{"compound": "ordered Hf₀.₅Zr₀.₅O₂", "space_group": "Pc", "system": "Mg–vacancy defect pair (Mg_Hf–Vac_O), O site, 2 Hf + 1 Zr neighbours at a mean 2.11 Å, net moment 1 μB at charge +1 and 0 μB at charge 0", "method": "DD-r²SCAN + one-dimensional multiphonon theory with HSE06 coupling", "remark": "one charge is never the lowest (negative U); the host also self-traps holes; from an extrapolated curve; near or past the s-wave limit, so it only shows fast capture; such values missed their lab check badly, and real capture can be far faster", "direct multiphonon capture cross-section at 300 K (hole capture at charge 0) [cm²]": 2.1e-14}
{"compound": "ferroelectric orthorhombic HfO₂", "system": "Si replacing Hf (Si_Hf), net spin moment: 0 μB for charge 0, 1 μB for charge -1, metastable defect configuration for charge 0", "method": "r²SCAN + one-dimensional multiphonon theory with HSE06 coupling", "remark": "from an extrapolated curve; such values missed their lab check badly, and real capture can be far faster", "direct multiphonon capture cross-section at 300 K (electron capture at charge 0) [cm²]": 8e-17}
{"compound": "rutile TiO₂", "system": "Cr replacing Ti (Cr_Ti), net spin moment: 2 μB for charge 0, 3 μB for charge -1", "method": "HSE06 + one-dimensional multiphonon theory", "remark": "depends on the cell's size; depends on where the coupling is taken; such values missed their lab check badly, and real capture can be far faster", "direct multiphonon capture cross-section at 300 K (electron capture at charge 0) [cm²]": 3.1e-19, "direct multiphonon capture cross-section at 150 K (electron capture at charge 0) [cm²]": 7.1e-20, "direct multiphonon capture cross-section at 450 K (electron capture at charge 0) [cm²]": 1.2e-18, "direct multiphonon capture coefficient at 300 K (electron capture at charge 0) [cm³/s]": 3.8e-12, "activation energy of the capture cross-section near 300 K (electron capture at charge 0) [eV]": 0.08}
{"compound": "diamond cubic Si", "space_group": "Fd-3m", "system": "Bi on Si's site next to interstitial Ni, net spin 0 μB at charge +1 and 1 μB at charge 0", "method": "r²SCAN + one-dimensional multiphonon theory with HSE06 coupling", "remark": "the pair isn't bound at some charges; depends on the cell's size; other routes probably dominate; such values missed their lab check badly, and real capture can be far faster", "direct multiphonon capture cross-section at 300 K (electron capture at charge +1) [cm²]": 1.9e-14}
{"compound": "alpha-Al₂O₃", "system": "Si replacing Al (Si_Al), net spin moment: 0 μB for charge +1, 1 μB for charge 0", "method": "r²SCAN + one-dimensional multiphonon theory with HSE06 coupling", "remark": "one charge is never the lowest (negative U); from an extrapolated curve; other routes probably dominate; such values missed their lab check badly, and real capture can be far faster", "direct multiphonon capture cross-section at 300 K (electron capture at charge +1) [cm²]": 4.6e-19}
{"compound": "ZrSiO4", "space_group": "I41/amd", "system": "vacancy of O, net spin 0 μB at charge 0 and 1 μB at charge -1", "method": "DD-r²SCAN + one-dimensional multiphonon theory with HSE06 coupling", "remark": "from an extrapolated curve; such values missed their lab check badly, and real capture can be far faster", "direct multiphonon capture cross-section at 300 K (electron capture at charge 0) [cm²]": 2.6e-15}
{"compound": "zinc-blende AlAs", "space_group": "F4̄3m", "system": "As vacancy defect (Vac_As), net spin moment: 0 μB for charge +3, 1 μB for charge +2", "method": "HSE06 + one-dimensional multiphonon theory", "remark": "one charge is never the lowest (negative U); other routes probably dominate; such values missed their lab check badly, and real capture can be far faster", "direct multiphonon capture cross-section at 300 K (hole capture at charge +2) [cm²]": 7.5e-22, "direct multiphonon capture cross-section at 150 K (hole capture at charge +2) [cm²]": 1e-22, "direct multiphonon capture cross-section at 450 K (hole capture at charge +2) [cm²]": 1.7e-21, "direct multiphonon capture coefficient at 300 K (hole capture at charge +2) [cm³/s]": 9e-15, "activation energy of the capture cross-section near 300 K (hole capture at charge +2) [eV]": 0.06}
{"compound": "4H-SiC", "system": "vacancy–H defect pair (Vac_Si–Hᵢ), Si(h) site, total magnetization 1 μ_B (q = 0) and 2 μ_B (q = -1)", "method": "HSE06 + one-dimensional multiphonon theory", "remark": "may be a broken-symmetry spin state; the spin is unsure; other routes probably dominate; such values missed their lab check badly, and real capture can be far faster", "direct multiphonon capture cross-section at 300 K (electron capture at charge 0) [cm²]": 1.1e-24, "direct multiphonon capture cross-section at 450 K (electron capture at charge 0) [cm²]": 3.2e-24, "direct multiphonon capture coefficient at 300 K (electron capture at charge 0) [cm³/s]": 2.1e-17, "direct multiphonon capture cross-section at 300 K (hole capture at charge -1) [cm²]": 3.2e-20, "direct multiphonon capture cross-section at 150 K (hole capture at charge -1) [cm²]": 3.4e-20, "direct multiphonon capture cross-section at 450 K (hole capture at charge -1) [cm²]": 5.8e-20}
{"compound": "Si2N2O", "space_group": "Cmc21", "system": "Sc on Si's site, net spin 1 μB at charge 0 and 0 μB at charge -1", "method": "HISS + one-dimensional multiphonon theory with HSE06 coupling", "remark": "from an extrapolated curve; near or past the s-wave limit, so it only shows fast capture; such values missed their lab check badly, and real capture can be far faster", "direct multiphonon capture cross-section at 300 K (hole capture at charge -1) [cm²]": 1.8e-12}
{"compound": "beta-Si₃N₄", "space_group": "P6₃/m", "system": "vacancy–H defect pair (Vac_N–Hᵢ), at the N site with 3 Si neighbors (average distance 1.74 Å), spin moment 1 μB in the -1 charge state and 0 μB in the -2 charge state, with the -2 charge state in a metastable structure", "method": "DD-r²SCAN + one-dimensional multiphonon theory with HSE06 coupling", "remark": "one charge is never the lowest (negative U); such values missed their lab check badly, and real capture can be far faster", "direct multiphonon capture cross-section at 300 K (electron capture at charge -1) [cm²]": 3.5e-21}
{"compound": "wurtzite GaN", "space_group": "P6₃mc", "system": "In–Zn defect pair (In_Ga–Zn_Ga), net spin moment: 1 μB for charge 0, 0 μB for charge -1", "method": "HSE06 + one-dimensional multiphonon theory", "remark": "from an extrapolated curve; near or past the s-wave limit, so it only shows fast capture; such values missed their lab check badly, and real capture can be far faster", "direct multiphonon capture cross-section at 300 K (hole capture at charge -1) [cm²]": 3.6e-14, "direct multiphonon capture cross-section at 150 K (hole capture at charge -1) [cm²]": 6.9e-14, "direct multiphonon capture cross-section at 450 K (hole capture at charge -1) [cm²]": 2.4e-14, "direct multiphonon capture coefficient at 300 K (hole capture at charge -1) [cm³/s]": 3.6e-07, "activation energy of the capture cross-section near 300 K (hole capture at charge -1) [eV]": -0.02}
{"compound": "wurtzite ZnO", "space_group": "P63mc", "system": "vacancy of O next to a vacancy of Zn, net spin 1 μB at charge +1 and 0 μB at charge 0", "method": "HSE06 + one-dimensional multiphonon theory", "remark": "near or past the s-wave limit, so it only shows fast capture; such values missed their lab check badly, and real capture can be far faster", "direct multiphonon capture cross-section at 300 K (hole capture at charge 0) [cm²]": 8e-14, "direct multiphonon capture cross-section at 150 K (hole capture at charge 0) [cm²]": 1.3e-13, "direct multiphonon capture cross-section at 450 K (hole capture at charge 0) [cm²]": 5.8e-14, "direct multiphonon capture coefficient at 300 K (hole capture at charge 0) [cm³/s]": 7.1e-07, "activation energy of the capture cross-section near 300 K (hole capture at charge 0) [eV]": -0.02}
{"compound": "bixbyite In2O3", "space_group": "Ia-3", "system": "Pd on In's site, on the In site with 6 O neighbours at a mean 2.18 Å, net spin 0 μB at charge +1 and 1 μB at charge 0", "method": "HISS + one-dimensional multiphonon theory with HSE06 coupling", "remark": "the carrier changes its orbital on the way; from an extrapolated curve; other routes probably dominate; such values missed their lab check badly, and real capture can be far faster", "direct multiphonon capture cross-section at 300 K (electron capture at charge +1) [cm²]": 5.7e-16}
{"compound": "hexagonal La₂O₃", "space_group": "P3̄m1", "system": "C replacing O (C_O), net spin moment: 1 μB for charge +1, 2 μB for charge 0, metastable defect configuration for charge 0", "method": "HSE06 + one-dimensional multiphonon theory", "remark": "one charge is never the lowest (negative U); from an extrapolated curve; near or past the s-wave limit, so it only shows fast capture; such values missed their lab check badly, and real capture can be far faster", "direct multiphonon capture cross-section at 300 K (electron capture at charge +1) [cm²]": 4.5e-14, "direct multiphonon capture cross-section at 150 K (electron capture at charge +1) [cm²]": 8.5e-14, "direct multiphonon capture cross-section at 450 K (electron capture at charge +1) [cm²]": 3e-14, "direct multiphonon capture coefficient at 300 K (electron capture at charge +1) [cm³/s]": 5.2e-07, "activation energy of the capture cross-section near 300 K (electron capture at charge +1) [eV]": -0.02}
{"compound": "monoclinic ZrO₂", "space_group": "P2₁/c", "system": "Cd replacing Zr (Cd_Zr), net spin moment: 1 μB for charge +1, 0 μB for charge 0", "method": "HISS + one-dimensional multiphonon theory with HSE06 coupling", "remark": "the same atoms are lower as another defect; the carrier changes its orbital on the way; the host also self-traps holes; from an extrapolated curve; near or past the s-wave limit, so it only shows fast capture; such values missed their lab check badly, and real capture can be far faster", "direct multiphonon capture cross-section at 300 K (hole capture at charge 0) [cm²]": 4.1e-14}
{"compound": "alpha-quartz SiO₂", "space_group": "P3₂21", "system": "P–vacancy defect pair (P_Si–Vac_Si), net spin moment: 2 μB for charge +1, 1 μB for charge 0", "method": "DD-r²SCAN + one-dimensional multiphonon theory with HSE06 coupling", "remark": "one vibration describes it poorly; other routes probably dominate; such values missed their lab check badly, and real capture can be far faster", "direct multiphonon capture cross-section at 300 K (electron capture at charge +1) [cm²]": 8.7e-19}
{"compound": "beta-Ga₂O₃", "system": "N–vacancy defect pair (N_O–Vac_Ga), 4 O around the Ga site (mean 1.84 Å) and 3 Ga around the O site (mean 1.87 Å), M = 2 μ_B for charge 0, 1 μ_B for charge -1", "method": "r²SCAN + one-dimensional multiphonon theory with HSE06 coupling", "remark": "one charge is never the lowest (negative U); the host also self-traps holes; from an extrapolated curve; other routes probably dominate; near or past the s-wave limit, so it only shows fast capture; such values missed their lab check badly, and real capture can be far faster", "direct multiphonon capture cross-section at 300 K (hole capture at charge -1) [cm²]": 1.3e-14}
{"compound": "rhombohedral LaAlO3", "space_group": "R-3c", "system": "Mn on Al's site, net spin 4 μB at charge 0 and 5 μB at charge -1", "method": "r²SCAN + one-dimensional multiphonon theory with HSE06 coupling", "remark": "depends on where the coupling is taken; such values missed their lab check badly, and real capture can be far faster", "direct multiphonon capture cross-section at 300 K (electron capture at charge 0) [cm²]": 4e-16}
{"compound": "rutile GeO₂", "system": "Cr replacing Ge (Cr_Ge), net spin moment: 1 μB for charge +1, 2 μB for charge 0", "method": "HSE06 + one-dimensional multiphonon theory", "remark": "other routes probably dominate; depends on where the coupling is taken; such values missed their lab check badly, and real capture can be far faster", "direct multiphonon capture cross-section at 300 K (hole capture at charge 0) [cm²]": 1.7e-19, "direct multiphonon capture cross-section at 150 K (hole capture at charge 0) [cm²]": 1.7e-19, "direct multiphonon capture cross-section at 450 K (hole capture at charge 0) [cm²]": 2.1e-19, "direct multiphonon capture coefficient at 300 K (hole capture at charge 0) [cm³/s]": 1.7e-12, "activation energy of the capture cross-section near 300 K (hole capture at charge 0) [eV]": 0.01}
{"compound": "cubic Sc2O3", "space_group": "Ia-3", "system": "Al on Sc's site, on the Sc site with 6 O neighbours at a mean 2.12 Å, net spin 1 μB at charge +1 and 0 μB at charge 0, in a metastable form at charge 0", "method": "HSE06 + one-dimensional multiphonon theory", "remark": "from an extrapolated curve; such values missed their lab check badly, and real capture can be far faster", "direct multiphonon capture cross-section at 300 K (hole capture at charge 0) [cm²]": 2e-15, "direct multiphonon capture cross-section at 150 K (hole capture at charge 0) [cm²]": 1.7e-15, "direct multiphonon capture coefficient at 300 K (hole capture at charge 0) [cm³/s]": 8.7e-09, "activation energy of the capture cross-section near 300 K (hole capture at charge 0) [eV]": 0.01}
{"compound": "cubic BN", "system": "antisite N on the B sublattice (N_B), net spin moment: 1 μB for charge +1, 0 μB for charge 0", "method": "r²SCAN + one-dimensional multiphonon theory with HSE06 coupling", "remark": "depends on where the coupling is taken; such values missed their lab check badly, and real capture can be far faster", "direct multiphonon capture cross-section at 300 K (hole capture at charge 0) [cm²]": 2.3e-20}
{"compound": "wurtzite AlN", "system": "Sr replacing Al (Sr_Al), net spin moment: 3 μB for charge +2, 2 μB for charge +1, metastable defect configuration for charge +1", "method": "HISS + one-dimensional multiphonon theory with HSE06 coupling", "remark": "the spin is unsure; such values missed their lab check badly, and real capture can be far faster", "direct multiphonon capture cross-section at 300 K (hole capture at charge +1) [cm²]": 9.8e-19}
{"compound": "InGaZnO4", "space_group": "P2/m", "system": "Li on Zn's site next to Li on Zn's site, with its cations ordered, net spin 1 μB at charge +1 and 0 μB at charge 0", "method": "HISS + one-dimensional multiphonon theory with HSE06 coupling", "remark": "other routes probably dominate; such values missed their lab check badly, and real capture can be far faster", "direct multiphonon capture cross-section at 300 K (electron capture at charge +1) [cm²]": 1.1e-21}
{"compound": "C", "space_group": "Fd3̄m", "system": "substitutional In atom (In_C), net spin moment: 1 μB for charge 0, 0 μB for charge -1", "method": "r²SCAN + one-dimensional multiphonon theory with HSE06 coupling", "remark": "the carrier changes its orbital on the way; from an extrapolated curve; other routes probably dominate; such values missed their lab check badly, and real capture can be far faster", "direct multiphonon capture cross-section at 300 K (hole capture at charge -1) [cm²]": 5.3e-22}